{"formula": "Si", "case": "Ge-Cr pair (Ge_Si–Cr_i), charge +1, spin 5/2, about C2v symmetry, nucleus: Cr with 9 Si at 2.47 to 2.76 Å and 1 Ge at 2.78 Å, part of the defect and with the most spin", "xc": "HSE06", "remark": "not checked against measurements", "nuclear quadrupole coupling e²qQ/h of ⁵³Cr [MHz]": 0.43}
{"formula": "bixbyite In2O3", "sg": "Ia-3", "case": "Cr on In's site, charge 0, spin 3/2, on the In site with 6 O at a mean 2.18 Å, about S6 symmetry, nucleus: Cr with 6 O at 2.05 Å, part of the defect and with the most spin", "xc": "DD-PBE0 on HSE06 geometries", "remark": "not checked against measurements", "nuclear quadrupole coupling e²qQ/h of ⁵³Cr [MHz]": -3.91}